Simulation summary

When RuAl in P4/mmm is calculated with DFT-r2SCAN (remark: doubtful: two programs disagree under PBEsol), the 589 nm refractive index is 0.987 and the 193 nm refractive index is 2.236.

When CsBC in P63/mmc is calculated with TM (remark: doubtful), the 589 nm refractive index is 2.975 and the 193 nm refractive index is 2.324.

When B5N3Sb2 in Imm2 is calculated with rSCAN (remark: doubtful), the 589 nm refractive index is 1.333.